monolayer of WSe2, one impact of a neutral 25 eV Ar atom, incident along the normal, aimed at a point 0.1 Å from the middle of the widest gap between the top atoms, on a line that passes 1.81 Å from Se at the top and 1.94 Å from Se at the top, slab at 0 K, depths below the host's highest atom, negative above it / r2SCAN molecular dynamics (remark: one trajectory, not a mean) / distance between the projectile and the closest atom at time 1.2 fs 3.87 Å / distance between the projectile and the closest atom at time 7.1 fs 3.31 Å / distance between the projectile and the closest atom at time 13.1 fs 2.79 Å / distance between the projectile and the closest atom at time 19.2 fs 2.35 Å / distance between the projectile and the closest atom at time 26.1 fs 2.05 Å / distance between the projectile and the closest atom at time 27.7 fs 2.02 Å
structurally rearranged amorphous Si3N4 surface bearing NH2 and NH groups, one impact of a neutral 5 eV O atom, incident at 90° to the surface plane, undeflected path 1.12 Å from N and 0.41 Å from Si, respectively 4.2 and 5.2 Å beneath the highest host atom, depth positive below that atom, target temperature 0 K / r2SCAN molecular dynamics (remark: one trajectory, not a mean; a learned potential made the glass) / distance between the projectile and the closest atom at time 1.2 fs 2.87 Å / distance between the projectile and the closest atom at time 9.2 fs 2.47 Å / distance between the projectile and the closest atom at time 17.2 fs 2.19 Å / distance between the projectile and the closest atom at time 25.2 fs 2.13 Å / distance between the projectile and the closest atom at time 33.1 fs 2.25 Å / distance between the projectile and the closest atom at time 41 fs 2.27 Å
bare TiN(100) slab, one impact of a neutral 50 eV Ar atom, perpendicular impact 0.1 Å from the topmost atom (N), trajectory 0.10 Å from N at the top and 0.10 Å from Ti at −2.2 Å relative to the top, substrate T = 0 K, depth referenced to the highest host atom, negative values above it / r2SCAN molecular dynamics (remark: one trajectory, not a mean) / distance between the projectile and the closest atom at time 0.8 fs 3.57 Å / distance between the projectile and the closest atom at time 5 fs 2.92 Å / distance between the projectile and the closest atom at time 9.2 fs 2.28 Å / distance between the projectile and the closest atom at time 13.5 fs 1.70 Å / distance between the projectile and the closest atom at time 18.4 fs 1.31 Å / distance between the projectile and the closest atom at time 20.7 fs 1.28 Å
(100) surface of silicon, initially bare with p(2×2) buckled dimers, after addition of 10.2 chlorine atoms per square nanometer, one impact of a neutral 15 eV Ar atom, normal incidence aimed 1.55 Å from one Cl and 1.81 Å from another, these lying 0.7 Å and 1.9 Å below the top respectively, slab at 0 K, host's highest atom as depth zero with negative values above it / r2SCAN molecular dynamics (remark: one trajectory, not a mean) / distance between the projectile and the closest atom at time 1.3 fs 3.68 Å / distance between the projectile and the closest atom at time 8.9 fs 3.10 Å / distance between the projectile and the closest atom at time 16.6 fs 2.57 Å / distance between the projectile and the closest atom at time 24.6 fs 2.16 Å / distance between the projectile and the closest atom at time 29.9 fs 2.07 Å / distance between the projectile and the closest atom at time 33.6 fs 2.12 Å
clean m-HfO2(-111), one impact of a neutral 25 eV F atom, along the surface normal, aiming point 0.1 Å from the uppermost Hf atom, trajectory missing O at the top by 1.69 Å and Hf 0.9 Å below the top by 0.10 Å, 0 K slab, depth d > 0 below the host's highest atom, d < 0 above it / r2SCAN molecular dynamics (remark: the pseudopotentials make the closest collision's repulsion too high; one trajectory, not a mean) / distance between the projectile and the closest atom at time 0.6 fs 3.50 Å / distance between the projectile and the closest atom at time 4.5 fs 2.96 Å / distance between the projectile and the closest atom at time 8.4 fs 2.47 Å / distance between the projectile and the closest atom at time 12.3 fs 2.05 Å / distance between the projectile and the closest atom at time 16.2 fs 1.45 Å / distance between the projectile and the closest atom at time 19.2 fs 1.23 Å
Mo(110) covered by a half-monolayer O adlayer in threefold hollows, (2×1) periodicity, one impact of a neutral 50 eV Ar atom, 0° incidence, aimed 0.1 Å from the midpoint of the widest opening between the uppermost atoms, line of flight 1.57 Å from a Mo atom lying 0.1 Å beneath the top and 1.60 Å from another Mo atom lying 0.1 Å beneath the top, T_slab = 0 K, depths below the topmost host atom (negative above) / r2SCAN molecular dynamics (remark: one trajectory, not a mean) / distance between the projectile and the closest atom at time 0.8 fs 3.78 Å / distance between the projectile and the closest atom at time 5 fs 3.35 Å / distance between the projectile and the closest atom at time 9.2 fs 2.99 Å / distance between the projectile and the closest atom at time 13.4 fs 2.52 Å / distance between the projectile and the closest atom at time 17.8 fs 2.06 Å / distance between the projectile and the closest atom at time 22.5 fs 1.74 Å
bare Cu(111), one impact of a neutral 25 eV Ne atom, incident along the normal, on a line that passes 0.71 Å from Cu at the top and 1.90 Å from Cu at the top, slab at 0 K, depths below the host's highest atom, negative above it / r2SCAN molecular dynamics (remark: the pseudopotentials make the closest collision's repulsion too low; one trajectory, not a mean) / distance between the projectile and the closest atom at time 28.4 fs 1.58 Å / distance between the projectile and the closest atom at time 36.7 fs 1.79 Å / distance between the projectile and the closest atom at time 44.2 fs 2.23 Å / distance between the projectile and the closest atom at time 51.3 fs 2.55 Å / distance between the projectile and the closest atom at time 65 fs 3.25 Å / distance between the projectile and the closest atom at time 71.9 fs 3.73 Å
clean Pt(111), one impact of a neutral 4 eV Xe atom, polar angle of incidence 45°, impact parameters of 0.89 Å and 1.11 Å with respect to two first-layer Pt atoms, surface temperature 0 K, depth counted downward from the top host atom / r2SCAN molecular dynamics (remark: one trajectory, not a mean) / distance between the projectile and the closest atom at time 1.3 fs 4.44 Å / distance between the projectile and the closest atom at time 27.2 fs 3.98 Å / distance between the projectile and the closest atom at time 53.6 fs 3.55 Å / distance between the projectile and the closest atom at time 80.1 fs 3.21 Å / distance between the projectile and the closest atom at time 107.2 fs 2.85 Å / distance between the projectile and the closest atom at time 136.4 fs 2.33 Å